crystal & symmetry & method & density of states at the Fermi level [per eV per atom] \\
\hline
Sr3Rh7Zn2 & R-3m & r²SCAN & 0.75 \\
Sc3Co2In & P4/mmm & r²SCAN & 0.33 \\
SrNi2Sn & R-3m & r²SCAN & 0.56 \\
VMo2Al & P4_2/mmc & r²SCAN & 0.57 \\
Sc4Ni2PtZn & R-3m & r²SCAN & 0.59 \\
Mg6PdCu & I4/mmm & r²SCAN & 0.28 \\
Ba2Ga3Ge5 & P-4m2 & r²SCAN & 0.28 \\
Ba2Cu6P5 & I4/mmm & r²SCAN & 0.45 \\
LuNpPO & Pmc2_1 & r²SCAN & 0.26 \\
CaHf2Ir3 & P4/mmm & r²SCAN & 0.42 \\
TaNi3Zn2 & P4/mmm & r²SCAN & 0.51 \\
LiPdAl2 & Fm-3m & r²SCAN & 0.22 \\
Sc2MgPt2 & Immm & r²SCAN & 0.78 \\
V4SnC2As & P-6m2 & r²SCAN & 0.52 \\
InAl & P21/m & r²SCAN & 0.40 \\
HfRuB4 & Cmmm & r²SCAN & 0.23 \\
ZrNiRhAu & Pmmm & r²SCAN & 0.15 \\
PdPt4Au4 & I4/mmm & r²SCAN & 0.81 \\
Sc2Nb2C3 & C2/m & r²SCAN & 0.46 \\
Ti5ZnGa3 & P63/mcm & r²SCAN & 0.66 \\
Hf2ZnAs & P2_1/m & r²SCAN & 0.43 \\
Mg2Pd6B & P4/mmm & r²SCAN & 0.30 \\
Zr2GaSb & P2_1/m & r²SCAN & 0.34 \\
Ag2AuZn & I4/mmm & r²SCAN & 0.28 \\